First-principles data

- dissociative electron attachment to gas-phase WSF4 yielding WSF3⁻ + F: PBE0-D3(BJ)//ωB97X-D3(BJ) (remark: not checked against measurements) reaction threshold energy from thermochemistry at 0 K 3.15 eV